Calculated properties

## Mg5Tc2N8 (space group Pm)
hybrid DFT (HSE06) results
calculated bandgap energy: 2.90 eV